Calculated properties

Formula  System  Theory  Remark  Segregation energy from the ninth to the third atomic layer (negative if favorable) [eV]  Energy change on moving the solute from the ninth to the fifth atomic layer (negative if favourable) [eV]  Segregation energy E(atomic layer 7) − E(atomic layer 9) [eV]
clean GaAs(001)-c(4×4)β, strained by +3.0% in its plane  neutral Al atom on Ga's site, slab model with a 1.35 nm² lateral cell  ωB97M-V//r2SCAN+rVV10  r2SCAN+rVV10 missed its lab check  0.02  -0.02  0.00